{"compound": "SiCl2", "space_group": "Pnma", "method": "optB86b-vdW", "mass per unit volume [g cm⁻³]": 1.93, "formation energy ΔE_cp relative to the most competing phases [meV per atom]": 69}
{"compound": "SnI2", "space_group": "Pmmn", "method": "r2SCAN, averaged at 300 K", "mean hole effective mass m_h* [m_e]": 0.47}
{"compound": "Cd₂OF₂", "space_group": "C2/c, #15", "method": "rev-vdW-DF2", "formation energy per atom [eV per atom]": -1.76}
{"compound": "Th₂SnPo", "space_group": "R3̄m, #166", "method": "r2SCAN with the coupling to phonons", "Sommerfeld constant γ from r2SCAN [mJ/(mol K²)]": 6.66}
{"compound": "LiMg2Ag", "space_group": "Fm-3m", "method": "GGA-PBEsol", "line resistivity at 8 nm linewidth and 300 K (square cross-section) [μΩ-cm]": 15.7}
{"compound": "Ca₂Pt₂Cd", "space_group": "Immm, #71", "method": "r²SCAN", "net magnetization [μ_B/atom]": 0.00}
{"compound": "BiSnSbO₆", "space_group": "P312, #149", "method": "a calculation of effective masses (r2SCAN on HSE06's structure, without spin-orbit coupling)", "hole effective mass in the lightest direction [m_e]": 0.54, "maximum eigenvalue of the hole effective-mass tensor [m_e]": 0.77, "VB1–VB2 splitting at the VBM [eV]": 1.34, "minimum CB to CB+1 separation ΔE_min around the CBM [eV]": 1.90, "closest approach in energy of the top valence band to the next lower band around the VBM [eV]": 1.13}
{"compound": "Th₃Zr₃PdSb₂", "space_group": "P6̄2m, #189", "method": "r²SCAN", "formation energy per atom [eV per atom]": -0.46}